TcPtO4 in P2_1/c by DFT (r2SCAN) → volume per atom 10.9 Å^3/atom
NbPd4 in I4/m by DFT-PBEsol → volume per atom 14.9 Å^3/atom
Pd6NiAl2, (001) film, about 12 Å thick ({110} on the underlying tetragonal axes), with In for the outermost Al by DFT (r2SCAN) → work function φ 4.57 eV
tetragonal YNbO4 in I41/a, (101) surface, 4.7 Å film by vdW-DF2 → E_vac − E_CBM 2.58 eV
CsTaSBr4 in C2, (100) surface, 11.3 Å film by DFT-PBEsol → theoretical lowest direct bandgap 2.155 eV
Sn3S4Se2, As substituting for Se in a sheet, 25% As by PBEsol+D3 (remark: doubtful) → total spin magnetic moment of the cell 0.319 Bohr magnetons, highest spin magnetic moment among all atomic sites 0.053 Bohr magnetons
MnFe3Ni8 in Fmmm by DFT-PBEsol → volume per atom 10.7 Å^3/atom
Sn2Ge6Se7Te in Cm by r2SCAN+rVV10 → lattice parameter a 9.287 Å, b lattice parameter 7.821 Å, unit-cell edge length c 12.01 Å
VFePt2 in Pmmn, (100) surface, 8.6 Å film by BEEF-vdW (remark: doubtful) → work function φ 5.07 eV
Sr2Pd3GaGe4 in C222, Ca_Sr, 1 in 6 by DFT (r2SCAN) → average DOS within approximately ±0.4 eV of the Fermi level 0.394 states/eV per atom
SrAg2SeTe in P3m1, (11-20) surface, 6.8 Å film by DFT-PBEsol → surface energy σ 0.44 J/m2
Ta6RhPt5 in Immm by r2SCAN+SOC (remark: doubtful: it includes the strain energy of another functional's geometry) → ΔEf -0.67 eV/atom
ordered LaCoGe0.5Si0.5 in P4mm, v_Co^{0}, 24-atom cell by DFT-PBEsol → average DOS within approximately ±0.4 eV of the Fermi level 0.735 states/eV per atom, spin polarization around the Fermi energy 6.55 %, total spin magnetic moment of the cell 2.064 Bohr magnetons, highest spin magnetic moment among all atomic sites 0.567 Bohr magnetons
Rb2P3 in Fmmm by DFT (r2SCAN) → theoretical largest Eg near the Fermi energy 0.992 eV, theoretical highest occupied to lowest unoccupied eigenvalue gap 0.992 eV
La3CoGa3Ge2 in P-62m by DFT (r2SCAN) → lattice parameter a 7.286 Å, unit-cell edge length c 4.331 Å, density ρ 6.924 g cm⁻³, mean nearest-neighbour distance 2.805 Å, minimum nearest-neighbour distance 2.680 Å
Co2PtNi4 in Imm2, (010) surface, 3.5 Å film by AM05 → work function φ 4.69 eV
LaZr4Se8 in R-3m, Ti substituting for Zr (site 2 of 2), 1 in 16 by hybrid DFT (HSE06) → average DOS within approximately ±0.4 eV of the Fermi level 0.339 states/eV per atom
ordered Mg0.5Zn0.125Cd0.375Te in C2 by PET-OMat-S+D3(BJ) (machine-learned potential) → Hill shear modulus 12.43 GPa, Hill-averaged Young's modulus 33.74 GPa, highest zone-center phonon frequency of the computed cell 268.6 cm^-1, energy of mixing ΔE_mix (reference states: MgZnTe2 and MgCdTe2, both in space group I-42d) 2.528 meV/atom, Voigt-Reuss-Hill Poisson ratio ν_VRH 0.357, polycrystalline P-wave velocity 3.421 km/s
NbNi8 in I4/mmm by DFT (r2SCAN) (remark: doubtful; without LO-TO splitting) → highest phonon wavenumber at q = 0 (without LO–TO splitting) 280 cm^-1
La2PdCuGe2 in P-6m2 by DFT (r2SCAN) → volume per atom 22.7 Å^3/atom
SrY2Sn9 in P4/mmm, v_Sn^{0} (site 3 of 4), 24-atom cell, from the pure elements by PET-OMat-S (machine-learned potential) → ΔEf 0.51 eV
CaI2 in R-3m, Ca_i^{0}, 36-atom cell, I-rich by PET-OMat-S+D3(BJ) (machine-learned potential) → ΔEf 6.65 eV
TaNbMo5P7 in P3m1 by r2SCAN+D3(BJ)-ATM+SOC → average DOS within approximately ±0.4 eV of the Fermi level 0.414 states/eV per atom
Sr3Cu4As4 in P-3m1, v_Cu^{0} (3-fold site), 33-atom cell by DFT (r2SCAN) → mean radial shift ⟨Δr⟩ of the defect's first neighbours (negative if inward) 0.049 Å, largest atomic shift in the host crystal 0.107 Å